Calculated properties

| Crystal | Space group | System | Method | Remark | Result | measured |
|---|---|---|---|---|---|---|
| TaCrMo₂N₄ | P-6m2 | - | PBEsol | - | computed VBM–CBM gap 0.00 eV | - |
| TiV₂NbO₈ | Cmm2 | - | PBE | doubtful | maximum local spin moment 1.430 Bohr magnetons | - |
| AlN | P6₃/mmc | +1.5% uniaxial strain along [11-20] | PBEsol | - | wavenumber of the lowest-lying optical phonon at the Brillouin zone centre (negative if imaginary) 170.3 cm-1 | - |
| MnSi2 | Fm-3m | - | SevenNet-l3i5 (machine-learned potential) | without LO-TO splitting | highest phonon wavenumber at q = 0 (without LO–TO splitting) 347 cm-1 | - |
| PtNiAgCu₅ | Pmm2 | -0.75% uniaxial strain along [001] | PBE | - | N(E) within ~0.2 eV of E_F 0.488 states/eV per atom; energy relative to the unstrained structure 0.223 meV per atom; σ_uniaxial (tensile > 0) -0.555 GPa | - |
| TaW | Cmmm | -2.4% biaxial strain in the (100) plane | PBEsol | - | wavenumber of the lowest-lying optical phonon at the Brillouin zone centre (negative if imaginary) 147.2 cm-1 | - |
| Ti2VC2N | I4mm | - | SCAN | - | N(E) within ~0.2 eV of E_F 0.406 states/eV per atom | - |
| Pd₂As | Cmc2₁ | +1.5% biaxial strain in the (001) plane, other dimensions held | PBE | - | N(E) within ~0.4 eV of E_F 0.394 states/eV per atom; energy relative to the unstrained structure 4.732 meV per atom; mean in-plane stress (negative in compression) 2.925 GPa | - |
| LiCrPBr | P3m1 | +3% biaxial strain in the (0001) plane | SevenNet-l3i5 (machine-learned potential) | - | atomic volume 19.6 Å^3/atom | - |
| Li5AgO2S | P4/mmm | +1.5% uniaxial strain along [100] | optB88-vdW | - | energy relative to the unstrained structure 0.774 meV per atom; σ_uniaxial (tensile > 0) 1.210 GPa | - |
| Cd2InGa3O8 | R-3m | +1.2% biaxial strain in the (0001) plane | PBEsol | - | computed E_g^dir 1.378 eV | - |
| breithauptite (NiSb) | - | -0.75% biaxial strain in the (0001) plane | PBE | - | lattice parameter a 3.940 Å; lattice constant c 5.195 Å; density ρ 8.584 g cm⁻³; average nearest-neighbor distance 2.608 Å; min. Sb–1NN distance 2.619 Å; longest Sb bond length in the first coordination shell 2.619 Å | unstrained NiSb (NiAs type, P63/mmc): a = 3.942, c = 5.155 Å; unstrained NiSb (breithauptite, P63/mmc): density 8.74 g/cm³ (X-ray density) |